Calculated properties

Compound & System & Theory & Remark & Result \\
\hline
TiI3* dissociation to TiI2* + I* on the Ti5Si3(0001) surface exposing both Si and Ti & - & r2SCAN+rVV10//rev-vdW-DF2 & the same calculation in rev-vdW-DF2 missed its lab check; run without spin, with rev-vdW-DF2's change with spin added; the saddle is mainly another motion than the bond's breaking & activation energy (E$_{a}$) relative to the adsorbed reactant state 0.05 eV \\
amorphous Ga-Zn oxide (Ga:Zn = 2:1) & O atom (neighbours Ga at 1.91 Å (which has 3 O), Ga at 1.92 Å (4 O), Ga at 1.92 Å (4 O), Zn at 2.36 Å (4 O); 3.17 Å from the defect) at an O vacancy (charge +1; the missing O was bonded to 2 Ga and 1 Zn; nearest metals Zn at 1.6 Å, Ga at 1.7 Å, Ga at 2.7 Å, Ga at 3.2 Å and Ga at 3.5 Å) & HSE06 on r2SCAN geometries & a learned potential made the glass; this form is never the stable one in HSE06 & s-orbital spin population in the atom's PAW sphere 0.004 electrons; p contribution to the atom's net spin in its projector augmented-wave (PAW) sphere 0.055 electrons \\
a-HfO$_{2}$ (6.7 OH/nm²) & reaction Hf(NEtMe)4 → HfC12H32N4(H)* (in which the surface's O-H bond parts, with what it took from the surface in brackets; Hf(NEtMe)4 = tetrakis(ethylmethylamido)hafnium) at a full inhibitor layer of aniline (bound by aniline + OH* → C6H6N* + H2O; 4.2 per nm²), less one molecule per cell,, in-plane cell area 1.19 nm², pressure of the gas 10 Pa & transition-state theory on optB88-vdW//r2SCAN+rVV10 & not checked against measurements; one patch of a glass that a learned potential made; with estimated vibrations & log10 k$_{r}$ (reverse reaction, k$_{r}$ in s⁻¹) at 250 °C 9.9 \\
polar orthorhombic (Pca21) ZrO2 with Y on 6.25% of the cation sites and compensating vacancies on 1.56% of the O sites & (111) film at -2% biaxial strain, one quasi-random Zr30Y2O63 cell, uniform polarization reversal with oxygen crossing the cation planes, through Pbcm & r2SCAN & the same calculation in r2SCAN+rVV10 missed its lab check; real films switch at far lower fields & E$_{c}$ (intrinsic, max. path slope, forward) 14.4 MV/cm; intrinsic switching field from the maximum slope of the energy path, backward 13.7 MV/cm \\